H-terminated Si0.5Ge0.5(100)-(2×1) (one H per dimer atom), F atom (in F5W; bonded to W; one of 5 alike) of the adsorbed product of the step Si-H* + WF6 → Si-WF5* + HF, coverage 0.82 per nm² | r2SCAN on r2SCAN+rVV10 geometries (remark: one random arrangement of the alloy; the product may have lower forms; less sure, as electrons probably drifted into a level that the hole pulls down) | final-state Bader charge of F, including the core-hole charge: 0.03 e | Bader electrons gained by the adsorbate upon core-hole creation (overestimates the charge transfer): 0.51
Cu(111) (clean surface), F atom (bonded to C; one of 2 alike) of intact adsorbed CF2, coverage 1.14 per nm² | r2SCAN on r2SCAN+rVV10 geometries | Bader charge on F in the ground state: -0.67 e | final-state Bader charge of F, including the core-hole charge: 0.00 e | Bader electrons gained by the adsorbate upon core-hole creation (overestimates the charge transfer): 0.76
hydroxylated monoclinic HfO2(-111), with 2.3 terminal OH, 2.3 bridging OH and 2.3 H2O per nm², F atom (bonded to 2 Hf of the surface) of reacted XeF2 (split into Xe (with no bond to the surface) and 2 × F (on Hf)), coverage 0.76 per nm² | r2SCAN on r2SCAN+rVV10 geometries (remark: other products may be lower) | Bader charge on F in the ground state: -0.78 e | final-state Bader charge of F, including the core-hole charge: -0.02 e | Bader electrons gained by the adsorbate upon core-hole creation (overestimates the charge transfer): 0.22
clean AlN(10-10) surface, F atom (in C4F3; bonded to C; F-C 1.34 Å; one of 2 alike) of reacted hexafluorobutadiene (split into 3 × F (on Al) and C4F3 (on Al and N)), coverage 1.08 per nm² | r2SCAN on r2SCAN+rVV10 geometries (remark: other products may be lower) | Bader charge on F in the ground state: -0.65 e | final-state Bader charge of F, including the core-hole charge: 0.06 e | Bader electrons gained by the adsorbate upon core-hole creation (overestimates the charge transfer): 0.34 | highest minus lowest initial-state F 1s core-level shift (CLS) among like atoms: 0.17 eV
Ir(111) (clean surface), F atom (bonded to Ir of the surface) of the adsorbed product of the step WF6 → WF5* + F*, coverage 0.98 per nm² | r2SCAN on r2SCAN+rVV10 geometries (remark: the product may have lower forms) | Bader charge on F in the ground state: -0.56 e | final-state Bader charge of F, including the core-hole charge: 0.01 e | Bader electrons gained by the adsorbate upon core-hole creation (overestimates the charge transfer): 0.50
TiO2(101) (anatase, clean surface), F atom (bonded to Mo; F-Mo 1.84 Å; one of 2 alike) of intact adsorbed MoF6, coverage 0.86 per nm² | r2SCAN on r2SCAN+rVV10 geometries (remark: at best metastable, as a reacted form is lower) | Bader charge on F in the ground state: -0.51 e | final-state Bader charge of F, including the core-hole charge: 0.07 e | Bader electrons gained by the adsorbate upon core-hole creation (overestimates the charge transfer): 0.34
clean In0.5Ga0.5As(110) surface, F atom (bonded to 2 In of the surface) of reacted ClF3 (split into Cl (on As and In), F (on Ga), F (on In) and F (on Ga and In)), coverage 0.69 per nm² | r2SCAN on r2SCAN+rVV10 geometries (remark: the alloy is an ordered stand-in; other products may be lower) | Bader charge on F in the ground state: -0.78 e | final-state Bader charge of F, including the core-hole charge: -0.05 e | Bader electrons gained by the adsorbate upon core-hole creation (overestimates the charge transfer): 0.27